DFT results

[r2SCAN] YCu2Si (P21/m): mean atomic volume = 17 Å³ per atom
[r²SCAN+U+rVV10] rhombohedral copper monoxide (R-3c): magnetic moment per atom = 0.0 μB/atom
[r²SCAN+rVV10] monoclinic PtGaTaTe5 (Cm): magnetic moment per atom = 0.0 μB/atom
[r²SCAN+U] LiV2O2F2 (I41md): maximum altermagnetic spin splitting = 0.15 eV, mean altermagnetic spin-splitting energy ⟨ΔE⟩ = 0.024 eV, energy gain of the most stable altermagnetic configuration over the lowest non-altermagnetic one = 1.4 meV per magnetic atom
[r2SCAN] trigonal AlTiN (P3m1): ΔHf = -1.3 eV/atom
[r²SCAN+rVV10] monoclinic BiNbSe4 (P2/c): ΔHf = -0.6 eV/atom
[r²SCAN+U+rVV10] tetragonal FeCrF7 (I4/m): mean atomic volume = 12 Å³ per atom
[r2SCAN] tetragonal NiSi3 (I-4m2), spin-paired calculation: mean atomic volume = 15 Å³ per atom
[HSE06] triclinic K3Mn5Al2TiO16 (P1): calculated bandgap energy = 2.4 eV
[r2SCAN] trigonal SrAl2Si2 (P-3m1): ΔHf = -0.4 eV/atom
[PBEsol+DMFT at 600 K with a fixed double counting, paramagnetic] V9Cr3Ni4 (P-42m), double counting: fixed, bands: pbesol, kelvin: 600: gap in the paramagnetic DMFT spectral function = 0.0 eV, m*/m_DFT from DMFT = 1.43, γ per formula unit (DMFT) = 111.5 mJ/(mol K²), largest dynamically screened local magnetic moment along a single axis in the paramagnetic phase (DMFT) = 0.73 μB, largest instantaneous local magnetic moment along one axis from DMFT = 2.11 μB
[PBEsol+DMFT at 600 K with a fixed double counting, paramagnetic] trigonal LiV4TlC42S8 (P3), double counting: fixed, bands: pbesol, kelvin: 600: gap in the paramagnetic DMFT spectral function = 0.0 eV, m*/m_DFT from DMFT = 1.78, γ per formula unit (DMFT) = 65.1 mJ/(mol K²), largest dynamically screened local magnetic moment along a single axis in the paramagnetic phase (DMFT) = 0.73 μB, largest instantaneous local magnetic moment along one axis from DMFT = 1.91 μB